{"formula": "the reaction Ru(cymene)(chd)* → Ru(chd)* + cymene* on Ru(0001) precovered with 5.7 NH per nm²", "case": "1.59 nm² cell, chd: 1,3-cyclohexadiene, cymene: p-cymene", "xc": "harmonic transition-state theory on r2SCAN+rVV10//rev-vdW-DF2", "remark": "the same calculation in rev-vdW-DF2 missed its lab check on clean surfaces' barriers; the path may rise further; any barrier to entering the layer is left out; only an estimate, as no saddle converged; may be too fast, as any rise to the separated fragments isn't counted", "log10(sr) at 300 °C, with sr the reactive sticking coefficient without blocking by the layer": -3.4}
{"formula": "surface step Co(CO)4(ads) → Co(CO)3(ads) + CO(ads) on Co/Si-terminated CoSi(100) with a preadsorbed CH3 coverage of 5.1 nm⁻²", "case": "periodic surface cell of 1.17 square nanometres", "xc": "harmonic transition-state theory on rev-vdW-DF2", "remark": "this method missed its lab check on clean surfaces' barriers; the barrier may be too low, as DFT didn't follow the whole path; no saddle was found on the path; may be too fast, as any rise to the separated fragments isn't counted", "log10(sr) at 300 °C, with sr the reactive sticking coefficient without blocking by the layer": 0.0}
{"formula": "reaction NiCp2* → Ni(Cp)* + (Cp)* on Ni/Si-terminated NiSi(111) precovered with 2.6 H per nm²", "case": "periodic surface cell of 1.54 square nanometres", "xc": "harmonic transition-state theory on r2SCAN+rVV10//rev-vdW-DF2", "remark": "the same calculation in rev-vdW-DF2 missed its lab check on clean surfaces' barriers; any barrier to entering the layer is left out; DFT didn't follow the whole path; may be too fast, as any rise to the separated fragments isn't counted", "log10(sr) at 300 °C, with sr the reactive sticking coefficient without blocking by the layer": -6.0}
{"formula": "the reaction Rh(C2H4)2(Cp)* → Rh(C2H4)(Cp)* + C2H4* on Rh(100)", "xc": "harmonic transition-state theory on RPBE//rev-vdW-DF2", "remark": "an earlier saddle may be higher", "log10 of the reaction probability per incident gas molecule at 300 °C": -0.2}